Y4MgNi [C2/c] by r²SCAN -> atomic volume 28 A^3/atom
Ra2LuCmO6 [Fm-3m] by r²SCAN -> atomic volume 17 A^3/atom
Bi4CdSe7 [P-3m1] by r2SCAN+rVV10 -> atomic volume 28 A^3/atom
TaNb2Sb [P42/mmc] by r²SCAN -> atomic volume 18 A^3/atom
KCrS3 [Immm] by r2SCAN+rVV10 -> atomic volume 25 A^3/atom
Y4In3Te8 [C2/m] by r2SCAN+rVV10 -> atomic volume 33 A^3/atom
Ca2Ir3AuGa4 [P-4m2] by r²SCAN -> atomic volume 18 A^3/atom
Pd2Pt8Cu [C2/m] by r²SCAN -> atomic volume 16 A^3/atom
SrRhF6 [R-3] by r²SCAN -> atomic volume 13 A^3/atom
Y8SnBi3Te4 [R-3m] by r2SCAN+rVV10 -> atomic volume 30 A^3/atom
InGa2Sb3 [Cc] by r2SCAN+rVV10 -> atomic volume 30 A^3/atom
Fe3Al2B2 [Cmmm] by r²SCAN -> atomic volume 10 A^3/atom
CoGa2 [Cmcm] by r²SCAN -> atomic volume 14 A^3/atom
Mg2SbS [R-3m] by r²SCAN -> atomic volume 21 A^3/atom
YScW2N6 [C2/c] by r²SCAN -> atomic volume 15 A^3/atom
C9H4N2O4Pb [P21/c] by r2SCAN+rVV10 -> atomic volume 10 A^3/atom
Ca6AlCr3Si6O24 [C2/c] by r2SCAN+U -> atomic volume 11 A^3/atom
Mg4In10Ga [I4/m] by r²SCAN -> atomic volume 26 A^3/atom
NiPdSb [P4/nmm] by r²SCAN -> atomic volume 16 A^3/atom
RbTbIn2I6 [R3] by r2SCAN+rVV10 -> atomic volume 46 A^3/atom
Pt2VGe [Pmma] by r²SCAN -> atomic volume 15 A^3/atom
Pt12GaSn3 [P4/mmm] by r²SCAN -> atomic volume 16 A^3/atom
C11H12OS2 [P-1] by r2SCAN+rVV10 -> atomic volume 10 A^3/atom
AgHg2PaBr6 [P-3m1] by r2SCAN+rVV10 -> atomic volume 34 A^3/atom
Rb3La3US8 [R-3m] by r2SCAN+rVV10 -> atomic volume 32 A^3/atom
CuMnInSe3 [Cm] by r2SCAN+rVV10 -> atomic volume 24 A^3/atom
VAs3O9 [Cc] by r2SCAN+U -> atomic volume 14 A^3/atom
Y2Pd2Ag3 [C2/m] by r²SCAN -> atomic volume 20 A^3/atom
CaLaIn4 [F-43m] by r²SCAN -> atomic volume 27 A^3/atom
Pd2SnAs [P21/c] by r²SCAN -> atomic volume 18 A^3/atom
Ca6Pt5Au [Immm] by r²SCAN -> atomic volume 21 A^3/atom
Cs2NpPuSe4 [P2/m] by r2SCAN+rVV10 -> atomic volume 34 A^3/atom